Computed values

Calculations on a Ga atom (neighbours O at 1.85, 1.87, 1.91 and 1.94 Å; nearest metal Ga at 2.66 Å; 2.3 Å from the defect) at an O vacancy holding one H (charge 0; as H on metal; the missing O was bonded to 2 Ga and 2 Zn; nearest metals Zn at 1.8 Å, Ga at 1.9 Å, Zn at 2.2 Å, Ga at 2.3 Å and Ga at 3.2 Å) in amorphous GaZnO_x (Ga/Zn = 5/1) with LAK on r2SCAN geometries (remark: not checked against measurements; a learned potential made the glass; the isotropic part lacks core polarization; this form is never the stable one in HSE06) yield an isotropic hyperfine parameter for ⁶⁹Ga of 389 MHz, a ⁶⁹Ga hyperfine tensor eigenvalue closest to zero of 341 MHz, a ⁶⁹Ga HFC tensor principal value of intermediate magnitude of 346 MHz and a largest-magnitude principal value of the ⁶⁹Ga hyperfine tensor of 480 MHz.